First-principles data

HSE06 hybrid DFT run on CsNa2Cl3 [P-3m1] finished: elastic tensor component C13 = 13.97 GPa, elastic tensor component C33 = 37.04 GPa, elastic tensor component C44 = 13.88 GPa, Hill-averaged Poisson ratio = 0.273, polycrystalline longitudinal elastic wave velocity vl = 3.453 km/s, polycrystalline transverse sound velocity = 1.930 km/s
PBE0 run on orthorhombic Br4C [Cmc21, #36] finished: calculated Eg^dir = 5.190 eV
HSE06 hybrid DFT run on tetragonal Ba4BrSbTe2 [I4/mmm, #139] finished: elastic tensor component C33 = 52.45 GPa, elastic tensor component C44 = 10.95 GPa, Hill-averaged Poisson ratio = 0.252, polycrystalline longitudinal elastic wave velocity vl = 3.160 km/s, polycrystalline transverse sound velocity = 1.820 km/s, θD^el = 171.7 K
LAK run on rhombohedral BrCa4HN2 [R-3m, #166] (remark: doubtful: it includes the strain energy of another functional's geometry) finished: ΔHf = -1.27 eV atom⁻¹
HSE06+D3 run on trigonal ordered GaTe0.5S0.5 [P3m1, #156], ordered P3m1 structure with 17% unlike-atom pairs finished: atomic volume = 26.3 A^3/atom
HSE06 hybrid DFT run on monoclinic strontium gold oxide (SrAuO2) [C2/m, #12], -1% uniaxial deformation along [010] finished: lattice parameter a = 7.107 Å, b lattice parameter = 9.773 Å, c lattice constant = 3.645 Å, ρ = 8.307 g/cc, average nearest-neighbor distance = 2.156 Å, shortest bond length from Sr to its first coordination sphere = 2.580 Å
HSE06 hybrid DFT run on tetragonal Ga2Se4Te [I4/m, #87], +2% uniaxial deformation along [001] finished: calculated Eg^dir = 2.497 eV, harmonic average of the effective mass of holes over crystal directions = 1.359 m0, strain-induced change in total energy = 2.443 meV per atom, uniaxial stress σ (positive in tension) = 1.534 GPa
r2SCAN meta-GGA run on hexagonal BaMgAu intermetallic [P-62m, #189] finished: atomic volume = 29.5 A^3/atom
EV93 run on orthorhombic CHN [Imm2, #44] (remark: doubtful) finished: harmonic average of the effective mass of holes over crystal directions = 3.379 m0
PET-OMat-S (machine-learned potential) run on kesterite Cu2GeSe4Zn finished: G_VRH = 27.87 GPa, Young's modulus (Voigt–Reuss–Hill average) = 72.51 GPa, elastic tensor component C11 = 84.17 GPa, elastic tensor component C12 = 49.52 GPa, elastic tensor component C13 = 48.94 GPa, elastic tensor component C33 = 83.83 GPa
HSE06 hybrid DFT run on tetragonal ordered CdS0.5Se0.25Te0.25 [P-4m2, #115] finished: calculated energy band gap = 1.38 eV
HSE06 hybrid DFT run on tetragonal potassium cobalt fluoride (KCoF3) [P4/mmm, #123], +0.75% uniaxial deformation along [001] finished: net magnetic moment μ = 0.00 μB per atom
r2SCAN meta-GGA run on Ca4TiN4 [P-1], -2% uniaxial strain along [001] finished: harmonic average of the effective mass of holes over crystal directions = 1.532 m0, strain-induced change in total energy = 1.645 meV per atom, uniaxial stress σ (positive in tension) = -1.514 GPa
HSE06+D3(BJ) run on triclinic C9H8INO2S [P-1, #2] finished: calculated energy band gap = 3.68 eV
DFT (PBEsol) run on Ni3Au4 [I4/mmm], spins ferromagnetic finished: atomic volume = 14.2 A^3/atom
DFT-LDA run on VRhCoPd [Pmmm] finished: atomic volume = 12.4 A^3/atom